Tl2Ca3Br8 [C2/m]
functional: r²SCAN+rVV10
effective electron mass at 24° to the ab-plane normal: 0.55 m0
electron effective mass along b: 0.61 m0
electron mass 3° off the [10−1] direction: 1.4 m0